Formula & Space group & System & Theory & Remark & me* [mₑ] \\
\hline
2H-CuGaO2 & P63/mmc & +1% biaxial strain in the (0001) plane & RPBE & - & 0.46 \\
Pb2ZnSSe2 & Cm & - & DFT-PBE & - & 0.32 \\
chalcopyrite AgAlTe2 & - & +0.75% biaxial strain in the (001) plane & DFT-PBE & - & 0.10 \\
Tl2As2HfS6 & P-3 & - & DFT-PBE & - & 1.11 \\
ScYGaN3 & C2/c & - & DFT-PBE & doubtful & 0.17 \\
Mg2CdZn5O8 & Cm & -0.5% biaxial strain in the (001) plane & DFT (LDA) & - & 0.21 \\
ZnSiSe3 & Cm & - & optB88-vdW & doubtful & 0.36 \\
Pb3ZrTi2O9 & P4mm & +2.4% biaxial strain in the (100) plane & DFT-PBE & - & 1.05 \\
SrZnSn2O6 & P4/mmm & - & DFT-PBE & - & 0.21 \\
Ba4Cu2O3Se3 & Cm & - & DFT-PBE & - & 0.61 \\
NaSbF4 & R-3m & - & rev-vdW-DF2 & doubtful & 1.48 \\
MgSiN2 & P3m1 & - & PBE+D3(BJ) & - & 0.28 \\